DFT results

rev-vdW-DF2 gives Ta(N(CH3)2)(NH2) adsorbed on N-terminated ε-TaN(10-11) a Ta–H bond distance in the adsorbate of 2.15 Å and a C–H bond distance in the adsorbate of 1.15 Å.